Calculated properties

We ran r2SCAN on WCuSi2 [Cm] and found that its density is 9.74 g/cm³, its energy above competing phases is 31 meV/atom, its cohesive energy is 5.50 eV/atom and its states at Fermi level is 0.16 per eV per atom.
When Ag2Ir2O5 [Pmm2] is calculated with r2SCAN, the density is 10.39 g/cm³, the energy above competing phases is 27 meV/atom, the cohesive energy is 4.45 eV/atom and the states at Fermi level is 0.41 per eV per atom.
We ran r2SCAN+rVV10 on wurtzite LiBr [P63mc] and found that its density is 2.94 g/cm³, its energy above competing phases is 13 meV/atom and its cohesive energy is 3.27 eV/atom. Experimentally, LiBr (Fm-3m) has a cohesive energy of 3.25 eV per atom (from formation heats). Experimentally, LiBr (phase not stated) has a density of 3.464 g/cm³ (298 K, cubic).
When LiHgPb2 [P4mm] is calculated with r2SCAN, the density is 10.46 g/cm³, the energy above competing phases is 8 meV/atom, the cohesive energy is 2.10 eV/atom and the states at Fermi level is 0.40 per eV per atom.
We ran r2SCAN+rVV10 on CrRuTe3 [P-31c] and found that its density is 7.74 g/cm³, its energy above competing phases is 130 meV/atom, its cohesive energy is 3.88 eV/atom and its states at Fermi level is 0.39 per eV per atom.
When CaScCF [P21/m] is calculated with r2SCAN, the density is 2.73 g/cm³, the energy above competing phases is 180 meV/atom and the cohesive energy is 5.37 eV/atom.
We ran r2SCAN+rVV10 on ZrC2N4 [Pbca] and found that its density is 4.31 g/cm³, its energy above competing phases is 48 meV/atom and its cohesive energy is 6.43 eV/atom.
We ran r2SCAN on YGa3N4 [Pca21] and found that its density is 5.86 g/cm³, its energy above competing phases is 56 meV/atom and its cohesive energy is 4.90 eV/atom.
We ran r2SCAN on TcAu2Tl5 [P-6] and found that its density is 11.76 g/cm³, its energy above competing phases is 83 meV/atom, its cohesive energy is 2.90 eV/atom and its states at Fermi level is 0.54 per eV per atom.
We ran r2SCAN on LaGa3O6 [C2/c] and found that its density is 5.99 g/cm³, its energy above competing phases is 14 meV/atom and its cohesive energy is 5.46 eV/atom.
When Mo19O48 [P2] is calculated with r2SCAN+U, the density is 3.56 g/cm³ and the energy above competing phases is 45 meV/atom.
When Ir2MoO7 [P21/c] is calculated with r2SCAN+rVV10, the density is 8.91 g/cm³, the energy above competing phases is 37 meV/atom, the cohesive energy is 5.51 eV/atom and the states at Fermi level is 0.37 per eV per atom.